First-principles data

When antiperovskite PdMn3N is calculated with DFT (PBEsol) (remark: not the ground state), the average DOS within approximately ±0.2 eV of the Fermi level is 0.845 states/eV per atom, the near-EF spin polarization is 4.67 %, the second-order elastic constant C12 is 98.20 GPa, the second-order elastic constant C44 is 53.92 GPa and the largest local spin magnetic moment μ_spin is 2.788 μ_B. We ran DFT (PBEsol) on MgNiAsCl (P-6m2) and found that its average DOS within approximately ±0.2 eV of the Fermi level is 1.016 states/eV per atom, its average vF is 2.292 10⁵ m/s and its near-EF spin polarization is -11.67 %. When WNbS4 (P-6m2) is calculated with DFT (PBEsol), the average DOS within approximately ±0.2 eV of the Fermi level is 0.420 states/eV per atom. When monoclinic IrTiHf2Si4 (Pm, No. 6) is calculated with r2SCAN meta-GGA, the average DOS within approximately ±0.2 eV of the Fermi level is 0.415 states/eV per atom. We ran r2SCAN meta-GGA on tetragonal NbBiSr2O6 (P4/mmm, No. 123) and found that its average DOS within approximately ±0.2 eV of the Fermi level is 0.129 states/eV per atom. When trigonal GeSi4C4Sn (P3m1, No. 156) is calculated with optB88-vdW, the average DOS within approximately ±0.2 eV of the Fermi level is 0.099 states/eV per atom. We ran DFT (PBEsol) on hexagonal Co3Ti3GeSi2 (P-6, No. 174) and found that its average DOS within approximately ±0.2 eV of the Fermi level is 0.747 states/eV per atom. We ran DFT (PBE) on rhombohedral ZnAu4 (R-3m, No. 166) (+1.2% biaxial strain in the (0001) plane) (remark: doubtful) and found that its average DOS within approximately ±0.2 eV of the Fermi level is 0.316 states/eV per atom and its strain energy is 2.478 meV/atom. When rhombohedral Ni4GeSi3 (R3, No. 146) is calculated with LDA (VWN), the average DOS within approximately ±0.2 eV of the Fermi level is 0.337 states/eV per atom. We ran DFT (PBE) on rutile molybdenum dioxide (on the lattice of PtO2) (remark: doubtful) and found that its average DOS within approximately ±0.2 eV of the Fermi level is 0.333 states/eV per atom. When cubic WTi (Pm-3m, No. 221) is calculated with r2SCAN meta-GGA, the average DOS within approximately ±0.2 eV of the Fermi level is 1.606 states/eV per atom and the average vF is 4.608 10⁵ m/s. We ran r2SCAN+D3(BJ)+SOC on IrRhPt6 (P-6m2) (-1.2% biaxial strain in the (0001) plane) and found that its average DOS within approximately ±0.2 eV of the Fermi level is 1.446 states/eV per atom. We ran DFT (PBE) on rhombohedral Al2PBr (R-3m, No. 166) (at 1 GPa) and found that its average DOS within approximately ±0.2 eV of the Fermi level is 0.431 states/eV per atom. We ran DFT (PBEsol) on trigonal ZrSi4C3Ge2 (P3m1, No. 156) and found that its average DOS within approximately ±0.2 eV of the Fermi level is 0.272 states/eV per atom. We ran DFT (PBE) on monoclinic Ni5Pt2Fe3 (C2/m, No. 12) (+3% biaxial strain in the (001) plane) (remark: doubtful) and found that its average DOS within approximately ±0.2 eV of the Fermi level is 1.196 states/eV per atom, its near-EF spin polarization is -68.61 % and its strain energy is 13.88 meV/atom. We ran DFT (PBE) on beta1-divanadium hydride (+3% biaxial strain in the (001) plane, other dimensions held) and found that its average DOS within approximately ±0.2 eV of the Fermi level is 0.759 states/eV per atom, its average vF is 3.233 10⁵ m/s, its strain energy is 21.48 meV/atom and its mean biaxial stress (tension positive) is 11.11 GPa. We ran DFT (PBE) on orthorhombic AuInS (Cmme, No. 67) and found that its average DOS within approximately ±0.2 eV of the Fermi level is 0.164 states/eV per atom. We ran WC on cubic AlCu2Ni (F-43m, No. 216) (at 6 GPa) and found that its average DOS within approximately ±0.2 eV of the Fermi level is 0.386 states/eV per atom and its average vF is 8.276 10⁵ m/s. When hcp cadmium (-1.5% biaxial strain in the (10-10) plane) is calculated with DFT (PBEsol), the average DOS within approximately ±0.2 eV of the Fermi level is 0.236 states/eV per atom, the average vF is 13.54 10⁵ m/s and the mean biaxial stress (tension positive) is -1.740 GPa. We ran DFT (PBEsol) on orthorhombic AlRu5Ta2Ti2 (Amm2, No. 38) (remark: doubtful) and found that its average DOS within approximately ±0.2 eV of the Fermi level is 0.344 states/eV per atom. We ran DFT (PBE) on orthorhombic TiWSi2 (Pmm2, No. 25) (+1% biaxial strain in the (001) plane) and found that its average DOS within approximately ±0.2 eV of the Fermi level is 0.407 states/eV per atom and its average vF is 5.962 10⁵ m/s. We ran r2SCAN meta-GGA on tetragonal NiW (P4/mmm, No. 123) (-1.6% biaxial strain in the (001) plane) and found that its average DOS within approximately ±0.2 eV of the Fermi level is 0.895 states/eV per atom, its average vF is 4.367 10⁵ m/s, its strain energy is 8.389 meV/atom and its mean biaxial stress (tension positive) is -5.863 GPa. We ran DFT (PBEsol) on AgIn (P3m1) (-0.8% uniaxial strain along [0001]) (remark: doubtful) and found that its average DOS within approximately ±0.2 eV of the Fermi level is 0.311 states/eV per atom. We ran DFT (PBEsol) on hexagonal InLa3 (P6_3/mmc, No. 194) and found that its average DOS within approximately ±0.2 eV of the Fermi level is 1.314 states/eV per atom. We ran DFT (PBE) on hexagonal Pd6GeSi2 (P-62m, No. 189) and found that its average DOS within approximately ±0.2 eV of the Fermi level is 0.197 states/eV per atom. We ran DFT (PBE) on trigonal NbSiC2 (P3m1, No. 156) and found that its average DOS within approximately ±0.2 eV of the Fermi level is 0.602 states/eV per atom and its average vF is 2.944 10⁵ m/s. When B2 ruthenium aluminide (Pm-3m, No. 221) (-1.2% biaxial strain in the (001) plane) is calculated with DFT-LDA, the average DOS within approximately ±0.2 eV of the Fermi level is 0.766 states/eV per atom and the average vF is 5.710 10⁵ m/s. When rock-salt TaC (Fm-3m) is calculated with DFT (PBEsol), the average DOS within approximately ±0.2 eV of the Fermi level is 0.315 states/eV per atom and the average vF is 9.581 10⁵ m/s. We ran DFT (PBEsol) on monoclinic Al2VTaSc2As2 (Pm, No. 6) (at 6 GPa) and found that its average DOS within approximately ±0.2 eV of the Fermi level is 0.325 states/eV per atom. When NaCl-type molybdenum mononitride is calculated with revPBE, the average DOS within approximately ±0.2 eV of the Fermi level is 0.813 states/eV per atom. When orthorhombic Ru3NbZr2Si3 (Amm2, No. 38) (-1% uniaxial strain along [010]) is calculated with DFT (PBEsol), the average DOS within approximately ±0.2 eV of the Fermi level is 0.596 states/eV per atom, the strain energy is 1.150 meV/atom and the uniaxial stress (+ tensile, − compressive) is -2.536 GPa. We ran DFT (PBEsol) on rhombohedral In2SbCl (R-3m, No. 166) and found that its average DOS within approximately ±0.2 eV of the Fermi level is 0.485 states/eV per atom.